| Crystal | Case | Method | Remark | Angle of the new bond relative to the bond to the leaving group [degrees] |
|---|---|---|---|---|
| the first intermediate in the aqueous cleavage of the In-N bond of [In(OH)3-NH2]⁻ (a cluster model of InN in an alkali) by HF2⁻ | 3 further explicit waters, etchant at 1 mol/L, a path on which the metal first binds the new group; at this point: with the bond whole and a new group other than water on the metal | B3LYP-D4/C-PCM | continuum solvation is poor at so high a charge | 170 |
| intermediate that forms as HF cleaves the Nb–O bond of an aqueous NbO(OH)2-ONbO(OH)2 cluster representing Nb2O5 | 3 further explicit waters, etchant at 1 mol/L, a path on which the metal first binds the new group; at this point: with the bond whole and a new group other than water on the metal | B3LYP-D4/C-PCM | - | 98 |